r2SCAN run on bixbyite In2O3 in Ia-3, Zn on In's site, C2-symmetric In site, charge +3, 2 unpaired electrons finished: distance of the zinc atom from its nominal lattice position = 0.48 angstrom
r2SCAN run on β-Si₃N₄, zinc substituting for silicon (ZnSi), neutral charge state, spin magnetic moment 2 μ_B finished: distance of the zinc atom from its nominal lattice position = 0.06 angstrom